Computed values

Formula	Symmetry	Case	Method	Remark	Result	measured
NaSbSe₂	Fd3̄m, no. 227	-	DD-r²SCANH with spin-orbit coupling	-	minimum direct energy gap less the fundamental gap with the dielectric-dependent hybrid DD-r²SCANH 0.16 eV	-
Cd₂TeI₂	I4̄m2, no. 119	-	r²SCAN+rVV10	-	density 5.21 g cm⁻³; decomposition energy ΔEd (compound minus competing phases) 25 meV/atom; E_coh per atom 2.22 eV/atom	-
La₂Mg₂Zn₂HfWO₁₂	P2/c, no. 13	-	r2SCAN	-	volume 11.9 A^3/atom	-
Fe3CoSi4	R3	(10-11) surface, slab: large	RPBE	-	RPBE adsorption energy of H -0.15 eV; RPBE adsorption energy of N 0.04 eV; DFT-RPBE ΔΔE_ads(H − N) -0.19 eV	-
CoSc₃O₆ (213̄1)	R3̄, no. 148	spin-unpolarized	r2SCAN	-	surface energy γ 1.58 J/m²	-
B-Ta2O5	C2/c	-	HSE06	-	calculated band-gap energy 4.70 eV	Ta2O5 (phase not stated): band gap = 3.9 eV
CaTa₂O₆	Pmc2₁, no. 26	-	r2SCAN	-	compression modulus 133 GPa	-
Ba2(SO4)2·H2O	P31	-	r2SCAN	-	calculated band-gap energy 6.24 eV	-
La₂Pt₆Si	P3̄m1, no. 164	-	r2SCAN	-	magnetic moment per atom 0.00 μB/atom	-
RbSr₃Cu₁₁AuO₁₆	Imm2, no. 44	-	r²SCANh	-	E_f -1.20 eV/atom	-
cubic antiperovskite Ni₃GaN (310)	-	spin-unpolarized	r2SCAN	-	surface energy γ 1.39 J/m²	-
Lu₂N	P6̄m2, no. 187	-	r2SCAN	the magnetic order is undecided	magnetic moment per atom 0.14 μB/atom	-